{"compound": "titanium indium antimonide Ti2InSb3", "space_group": "P-4m2", "method": "LAK", "volume per atom [Å³/atom]": 22.8}
{"compound": "TiPtAl intermetallic", "space_group": "P6_3/mmc", "system": "+1.2% uniaxial strain along [11-20]", "method": "EAM (force field)", "remark": "without LO-TO splitting", "highest phonon wavenumber at q = 0 (without LO–TO splitting) [cm-1]": 311}